First-principles data

We ran DFT-r2SCAN on NaSrLaZn3O6 (P2_12_12_1) and found that its r2SCAN-BTE phonon thermal conductivity at 300 K, maximised over all directions is 2.51 W/mK.
When ordered Cd0.8Zn0.2O (R3m) is calculated with DFT-HSE06, the ΔHf is -1.1 eV/atom.
When Ag3Ir5S9 (C2/m) is calculated with DFT-HSE06, the mean atomic volume is 19 Å^3/atom.
We ran DFT-r2SCAN on NaBa4Sc2B8O18ICl2 (P4_2nm) and found that its incompressibility is 53 GPa.
When RbBeP (P6_3/mmc) is calculated with r2SCAN+rVV10, the mean atomic volume is 22 Å^3/atom.
We ran DFT-r2SCAN on SnGe4S6 (F-43m) and found that its ΔHf is -0.3 eV/atom.
We ran r2SCAN+U on V2O5 (P4/n) and found that its theoretical density is 3.41 g/cm³. When V2O5 (Pmmn) is measured, the density is 3.352 g/cm³ (295.8 K).
When Ni3GaAlGe (P-6m2) is calculated with DFT-PBEsol, the magnetization M is 0.0 μ_B/atom.